When C in Fd3̄m (in biaxial tension in (111), equal strains in the plane, free along its normal) is calculated with DFT-r2SCAN, the length of the most stretched C–C bond at 10% biaxial strain is 1.679 angstrom, the length of the most stretched C–C bond at 12% biaxial strain is 1.707 angstrom, the length of the most stretched C–C bond at 14% biaxial strain is 1.736 angstrom, the length of the most stretched C–C bond at 16% biaxial strain is 1.764 angstrom, the length of the most stretched C–C bond at 18% biaxial strain is 1.793 angstrom and the length of the most stretched C–C bond at 20% biaxial strain is 1.822 angstrom.